DFT results

Q: What does PBEsol give for RhGeO4 in No. 65?
A: The formation energy from the elements is -1.30 eV atom⁻¹.

Q: What does HSE06 give for CaY2Se4 in Imma?
A: The formation energy from the elements is -2.17 eV atom⁻¹.

Q: What does PBEsol give for FeCoPt2O6 in No. 65?
A: The formation energy from the elements is -0.78 eV atom⁻¹.

Q: What does MACE-MPA-0 (machine-learned potential) give for Y2PbTe4 in C2/m?
A: The formation energy from the elements is -1.15 eV atom⁻¹.

Task: estimate the PET-OMAD-S (machine-learned potential) result for LaAg2Zn in R-3m.
Answer: formation energy from the elements -0.18 eV atom⁻¹

Task: estimate the AM05 result for MgAgPdAl2 in No. 2 (remark: doubtful: it includes the strain energy of another functional's geometry).
Answer: formation energy from the elements -0.35 eV atom⁻¹

Q: What does PBEsol give for Sr2NF in Fd-3m?
A: The formation energy from the elements is -1.92 eV atom⁻¹.

Q: What does N12 give for Hf5Zn3 in No. 123 (remark: doubtful: it includes the strain energy of another functional's geometry)?
A: The formation energy from the elements is -0.16 eV atom⁻¹.